DFT results

[r2SCAN+rVV10] I-42d copper gallium sulfide (110)/F-43m copper(I) chloride (110) interface: ideal work of separation = 0.81 J/m², minimum distance across the interface = 2.17 Å, interfacial dipole = 0.17 eV
[r2SCAN+rVV10] Imma BaAg2(011)/Pca21 hafnium oxide (210) interface (remark: this method failed a lab check: work of separation): work of separation W_sep = 1.55 J/m²
[r2SCAN+rVV10] Pa-3 PdSb2(100) on Fm-3m SrPo(100) (remark: this method failed a lab check: work of separation): work of separation W_sep = 0.63 J/m²
[r2SCAN+rVV10] Fd-3m germanium(100)/I4mm BST50(110) [perovskite (100)] interface: work of separation W_sep = 0.98 J/m², minimum interfacial distance = 1.99 Å, interfacial dipole = 0.45 eV
[r2SCAN+rVV10] P6/mmm YB2(11-20) on R3m BaTiO3(11-20) (remark: this method failed a lab check: work of separation): work of separation W_sep = 2.88 J/m²
[r2SCAN+rVV10] Fm-3m CaF2(110) on Pnma CaTiO3(001): work of separation W_sep = 1.02 J/m², minimum interfacial distance = 2.26 Å, interfacial dipole = -0.66 eV
[r2SCAN+rVV10] P-3m1 CaMg2Sb2(0001)/Pm-3m thallium bromide (100) interface: work of separation W_sep = 0.40 J/m², minimum interfacial distance = 2.65 Å, interfacial dipole = 0.73 eV
[r2SCAN+rVV10] Pb-terminated tetragonal perovskite-structured lead titanate (100)–palladium(111) interface (remark: this method failed a lab check: a work of adhesion's change between two substrates): work of separation W_sep = 1.12 J/m², metal–substrate work of adhesion Wa (not exceeding 2σ_metal) = 1.12 J/m², Young–Dupré contact angle = 114 degrees
[r2SCAN+rVV10] P4/nmm Ba2OTe(001)/C2/m indium disilicate (110) interface: work of separation W_sep = 0.60 J/m², minimum interfacial distance = 2.75 Å, interfacial dipole = -1.45 eV
[r2SCAN+rVV10] I-42d zinc tin phosphide (110)/F-43m ScPtSb(110) interface: work of separation W_sep = 1.37 J/m², minimum interfacial distance = 2.43 Å, interfacial dipole = 0.83 eV
[r2SCAN+rVV10] Fm-3m vanadium dihydride (111)/Cmcm silver copper sulfide (001) interface (remark: this method failed a lab check: work of separation): work of separation W_sep = 1.55 J/m²
[r2SCAN+rVV10] rock salt-structured sodium chloride (110)–magnesium(0001) interface (remark: this method failed a lab check: a work of adhesion's change between two substrates): work of separation W_sep = 0.34 J/m², metal–substrate work of adhesion Wa (not exceeding 2σ_metal) = 0.34 J/m², Young–Dupré contact angle = 119 degrees
[r2SCAN+rVV10] I41/amd titanium dioxide (101)/Cmcm magnesium dititanate (001) interface: work of separation W_sep = 1.33 J/m², minimum interfacial distance = 1.96 Å, interfacial dipole = 2.22 eV
[r2SCAN+rVV10] P4mm barium titanate (100)/Im-3 iridium triphosphide (100) interface: work of separation W_sep = 1.19 J/m², minimum interfacial distance = 1.59 Å, interfacial dipole = -3.61 eV
[r2SCAN+rVV10] P4/nmm lead chlorofluoride (001)/P4mm lead titanate (100) interface: work of separation W_sep = 0.66 J/m², minimum interfacial distance = 2.64 Å, interfacial dipole = -0.46 eV
[r2SCAN+rVV10] C40-structured tantalum disilicide (11−21)–tantalum(110) interface (remark: this method failed its lab check): work of separation W_sep = 4.34 J/m², metal–substrate work of adhesion Wa (not exceeding 2σ_metal) = 4.34 J/m², Young–Dupré contact angle = 59 degrees